{"formula": "Sr3Fe2O5", "sg": "Cmmm", "xc": "r2SCAN+U", "remark": "has imaginary modes; without LO-TO splitting", "top zone-centre optical mode [1/cm]": 563}
{"formula": "Lu2(SO4)3", "sg": "#167", "xc": "r2SCAN", "remark": "without LO-TO splitting", "top zone-centre optical mode [1/cm]": 1272}